formula & space group & system & theory & remark & result \\
\hline
Cu6FeGeS8 & F-43m & - & r2SCAN & metallic, and in good metals electrons carry most of the heat & bulk over shear modulus 2.99; longitudinal sound speed 5.23 km/s; transverse sound speed 2.52 km/s; mean sound speed 2.83 km/s; Debye temperature 322 K; minimum lattice thermal conductivity 0.84 W/(m K) \\
monoclinic C$_{19}$H$_{10}$ClNO$_{4}$ & Cc & - & r²SCAN+rVV10 & - & electron density of states mass 8.6 m_e; effective density of conduction states at 300 K 6.3e+20 per cm³; distance to the next conduction band 0.00 eV; hole mass 3.6 m_e; hole density of states mass 6.2 m_e; effective density of valence states at 300 K 3.8e+20 per cm³ \\
rhombohedral KNa$_{2}$InF$_{6}$ & R3 & - & r2SCAN & - & distance to the next valence band 0.00 eV \\
cubic Sc$_{2}$Ir$_{6}$C & Fm$\bar{3}$m & Mössbauer signal from 193Ir nuclei & r2SCAN & - & isomer shift against Ir metal (Ir) 0.13 mm/s \\
Rb2MgNiF6 & P4/mmm & - & r²SCAN+U & - & field gradient Vzz (Rb) -0.083 ×10²¹ V/m²; field gradient's asymmetry (Rb) 0.55; quadrupole coupling size (Rb) 0.267 MHz; highest NQR line (Rb) 0.140 MHz; field gradient Vzz (Mg) 0.026 ×10²¹ V/m²; field gradient's asymmetry (Mg) 0.00 \\
trigonal SrPuIrO$_{6}$ & P$\bar{3}$1c & - & r²SCAN shifted to the HSE06 gap & - & computed onset above band gap 0.20 eV; onset of direct absorption at 10 per μm 1.55 eV; direct absorption at 589 nm 15 per μm; efficiency of an ideal solar cell 0.5 μm thick by direct absorption 26.7 % \\
C20H24N8O6S6 & P-1 & - & r²SCAN+rVV10 shifted to the HSE06 gap & - & refractive index at 589 nm (at 18° from b) 1.49; refractive index at 589 nm (at 21° from a) 2.03; refractive index at 589 nm (at 22° from c) 2.37 \\
trigonal CaBiInCl$_{6}$ & P$\bar{3}$1c & - & r²SCAN+rVV10 & - & hole mass (in the ab plane) 1.7 m_e; hole mass (along c) 2.0 m_e \\
monoclinic KBe$_{2}$P$_{3}$O$_{10}$ & C2/c & - & r2SCAN & - & hole mass (at 6° from c) 16 m_e; hole mass (along b) 20 m_e \\
Cu3Zn2 & C2/m & - & r2SCAN & - & interband ε2 (3 eV) 11; interband ε2 (5 eV) 5.4 \\
monoclinic TaNi$_{6}$Cu$_{5}$ & P2/m & - & r2SCAN & - & energy of formation -0.03 eV/atom \\
tetragonal Cs$_{4}$PtS & P4/mmm & - & r2SCAN & - & bulk modulus 15 GPa \\
C15H17ClCuN2O2 & P-1 & - & r²SCAN+rVV10 shifted to the HSE06 gap & - & refractive index at 589 nm (at 24° from a) 1.58; refractive index at 589 nm (at 37° from b) 1.91; refractive index at 589 nm (at 29° from c) 2.03 \\
rhombohedral Sc$_{4}$NiPdCu$_{2}$ & R$\bar{3}$m & - & r2SCAN & - & shear modulus 40.2 GPa; Young's modulus 107 GPa; Poisson ratio 0.33; density 5.82 g/cm³; hydrostatic bulk modulus 107 GPa; universal anisotropy index 0.07 \\
monoclinic Tl$_{2}$Sn$_{3}$Cl$_{8}$ & C2/m & - & r²SCAN+rVV10 & - & nearest neighbours (Sn–Cl) 2.65 Å; nearest neighbours (Tl–Cl) 3.12 Å \\
monoclinic Ba$_{6}$Te$_{3}$SeS$_{2}$ & C2/m & - & r²SCAN+rVV10 & - & elastic constant (C46) 10.8 GPa \\